Computed values

| Formula | Case | Theory | Remark | Transition level above valence band of amorphous In3GaZn2O8 (+4/+3) [eV] | Transition level above valence band of amorphous In3GaZn2O8 (+3/0) [eV] |
|---|---|---|---|---|---|
| substitutional N on an O site with added H near the amorphous HfO2/amorphous In3GaZn2O8 interface | 6.4 Å into the a-In3GaZn2O8 from interface 1 | DFT-r2SCAN | one site in one model; the glass itself may hold the carrier; the passivant doesn't stay bonded at the defect; includes a wider rearrangement of the stack; the same calculation in HSE06 missed its lab check | 0.60 | 0.63 |